DFT results

Crystal	Symmetry	Method	Remark	Energy of mixing from W2S3Te and W2Se3Te in the Cm structure [meV/atom]
W2SeS2Te	P1	LDA	doubtful: it includes the strain energy of another functional's geometry	5.802